[PET-OMat-S (machine-learned potential)] TiCu2Al (Fm-3m) (remark: without LO-TO splitting): top optical phonon = 282 cm⁻¹
[PET-OMAD-S+D3(BJ) (machine-learned potential)] ordered Mg0.2Cd0.8Se0.6S0.4 (C2): energy of formation = -0.70 eV per atom
[r²SCAN] Nb8Ag (I4/mmm), (001) in-plane biaxial strain of +1%, no out-of-plane cell relaxation (remark: without LO-TO splitting): top optical phonon = 220 cm⁻¹
[HSE] SnSc2Se4 (R-3m): mean electron mass = 1.50 electron masses
[GGA-PBEsol] Ca2GaGe (Amm2) (remark: without LO-TO splitting): top optical phonon = 213 cm⁻¹
[r²SCAN] Nb3Co (Pm-3n) (remark: without LO-TO splitting): top optical phonon = 323 cm⁻¹
[GW (G0W0@r2SCAN)] ordered RbLiZn0.5Cd0.5Se2 (C222), constrained to the Rb2Li2MgZnSe4 lattice: theoretical smallest direct gap = 3.256 eV
[r²SCAN] ordered InP0.5As0.5 (R3m), (0001) biaxial strain, ε = +3%: lattice constant a = 4.375 Å, lattice constant c = 40.94 Å, density = 4.927 g/cm³, mean distance to the nearest neighbour = 2.605 Å, shortest distance from In to its first shell of neighbours = 2.565 Å, longest distance from In to its first shell of neighbours = 2.666 Å
[r²SCAN] KCuH2 (I-42d): lowest optical phonon at the zone centre (negative if imaginary) = 77.11 cm⁻¹
[PET-MAD-S 1.6 (machine-learned potential)] Sr2PbSiCl2 (C2/c): bulk modulus = 28 GPa
[GGA-PBEsol] Cs2NaIrCl6 (Fm-3m), uniaxial strain ∥ [110]: +0.8%: lowest optical phonon at the zone centre (negative if imaginary) = 44.18 cm⁻¹, mean electronic relative permittivity = 3.336, long-wavelength refractive index (mean over directions) = 1.826
[r²SCAN] B1 indium mononitride, uniaxially strained by +1% along [111], zero transverse strain: energy relative to the unstrained cell = 1.425 meV/atom, uniaxial stress, positive in tension = 3.594 GPa